compound	symmetry	case	method	remark	result
ZB indium(III) phosphide	-	V_In-Se_P pair, charge -1, spin 1/2, about Cs symmetry, nucleus: P with 4 In at 2.56 to 2.57 Å, 4.05 Å from the atom with the most spin	PBEsol on HSE06 geometries	the isotropic part lacks core polarization; in a test radical the isotropic part was over 25% off the all-electron value	isotropic ³¹P hyperfine coupling constant 26.6 MHz; ³¹P dipolar HFC A_dip (A∥ = A_iso + 2A_dip) 15.7 MHz
reaction Ni(EtCp)2(g) + 4 AlH3(N(CH3)3)(g) → NiAl3(s) + Al(EtCp)(g) + EtCpH(g) + 4 N(CH3)3(g) + 11/2 H2(g)	-	EtCpH: 1-ethylcyclopentadiene	rev-vdW-DF2	this method missed its lab check, putting depositions too far uphill	electronic energy change of the reaction, ΔE -1.75 eV; ΔG_rxn (200 °C, each gas at 1 bar) -5.75 eV; ΔG_rxn (300 °C, each gas at 1 bar) -6.54 eV; ΔG_rxn (400 °C, each gas at 1 bar) -7.33 eV
TiSi2 (titanium disilicide)	Cmcm	brittle cleavage parallel to the (011) crystallographic plane, C49 structure, axes a < c < b, a corrugated cut whose sides interlock by 0.40 Å, with Si outermost on both sides	PBEsol on rescaled r²SCAN geometries	not checked against measurements	relaxed work of separation W_sep in the 1×1 surface cell (both surfaces combined) 3.76 J/m2
interstitial O in a non-crystalline In-Ga-Zn mixed oxide (In:Ga:Zn = 1:1:2 by moles of metal)	-	mean over 3 sites with 1 In + 3 Zn around the defect's anion	HSE06	a learned potential made the glass; not checked against measurements; it may sooner change its charge at some sites; a lower hop is often missed	lowest single-hop barrier (charge -2, the spare oxide ion moves on) 0.73 eV